Compound  Case  Functional  Remark  Result
the reaction Ta(NH2)Cp(CO)2* → Ta(NH2)Cp(CO)* + CO* on N-terminated ε-TaN(10-11)  -  RPBE//rev-vdW-DF2  this method puts whole depositions too far uphill  reaction energy (each species adsorbed separately) -0.52 eV
single Hf adatom at a densely packed step edge of Ta(110)  -  transition-state theory on PBEsol  the same calculation in r2SCAN+rVV10 missed its lab check on barriers  rate per path of descending the step by a hop (25 °C) 5.7e-16 s⁻¹; rate per path of descending the step by a hop (100 °C) 1.9e-10 s⁻¹; rate per path of descending the step by a hop (250 °C) 0.00037 s⁻¹; rate per path of descending the step by a hop (400 °C) 1.1 s⁻¹
InN(10-10) clean surface  reaction SiH4(g) → SiH3* + H* (dissociative adsorption; SiH3 goes to the In atom and H to the N atom) at two top atoms that face each other across a trough (bare In and bare N), lateral cell area of 1.61 nm²  rev-vdW-DF2//r2SCAN+rVV10  r2SCAN+rVV10 missed its lab check on barriers; a lower path may exist; other bonds change too; the product isn't quite the equation's  reverse barrier 0.96 eV
surface reaction SiHF_ads → SiF_ads + H_ads on NiSi(010) terminated by both Ni and Si atoms (axis convention b < a < c)  -  harmonic transition-state theory on optB88-vdW//rev-vdW-DF2  the same calculation in rev-vdW-DF2 missed its lab check on barriers  log10 of the forward rate constant in s⁻¹ (200 °C) 9.9; log10 of the forward rate constant in s⁻¹ (300 °C) 10.5; log10 of the forward rate constant in s⁻¹ (400 °C) 11.0; log10 of the backward rate constant in s⁻¹ (300 °C, per site at unit coverages) 7.6
(100) crystal plane of beta-phase ZrF4, as a surface  ligand transfer F* + TiCl4 → Cl* + TiFCl3, which hands Cl to a top Zr atom (originally bonded to 6 F; already with 1 Cl in place of as many F), A = 1.54 nm² per surface cell  transition-state theory on HSE06-D3(BJ)//r2SCAN+rVV10  r2SCAN+rVV10 missed its lab check on barriers; a higher saddle may lie on the way; a lower path may exist; the products lie above the transition state  log10 of the rate of crossing the barrier in s⁻¹ (from the gas at 1 Torr, per free site, 150 °C) -2.9; log10 of the rate of crossing the barrier in s⁻¹ (from the gas at 1 Torr, per free site, 250 °C) -2.3; log10 of the rate of crossing the barrier in s⁻¹ (from the gas at 1 Torr, per free site, 350 °C) -1.8; log10 of the rate constant of crossing the barrier in s⁻¹ (from the adsorbed state, 150 °C) 0.9; log10 of the rate constant of crossing the barrier in s⁻¹ (from the adsorbed state, 250 °C) 3.1; log10 of the rate constant of crossing the barrier in s⁻¹ (from the adsorbed state, 350 °C) 4.7
amorphous oxide of In and Zn in the atomic ratio 1:3  interstitial H (charge 0; as H on metal; nearest metals Zn at 1.6 Å, Zn at 1.7 Å, Zn at 2.8 Å, In at 2.9 Å and Zn at 3.4 Å)  HSE06  not checked against measurements; a learned potential made the glass; the structure isn't a minimum in HSE06  energy relative to the mean of the two neighbouring charge states (positive if this form is never stable, counting only the hydride at -1) 2.18 eV
β-gallium(III) oxide  P_{O} center, O site, CN = 3 (Ga), d_avg = 1.91 Å, M = 0 μB (q = +1), 1 μB (q = 0), metastable at q = +1  HSE06  a lower electronic state was found; one charge is never the lowest (negative U); such values missed their lab check  relaxation energy (charge +1, from the geometry of charge 0) 2.31 eV
γ-InSe (R3m) doped with Cd on 6.25% of the In sites (1.1×10²¹ cm⁻³)  bulk layered crystal, periodic array of neutral dopants, site beside 3 Se and 1 In (in its layer's lower half, along z), at the undoped r2SCAN+rVV10 lattice, site symmetry 3m  r2SCAN+rVV10  not checked against measurements; another form is close in energy, and other methods may prefer it  mean nearest-neighbor distance of Cd 2.670 Å; shortest nearest-neighbor distance of Cd 2.636 Å; longest nearest-neighbor distance of Cd 2.772 Å; displacement of Cd from the lattice site 0.03 Å; magnetic moment per dopant 0.36 μB; mean nearest-neighbor distance of the replaced atom in the undoped host 2.680 Å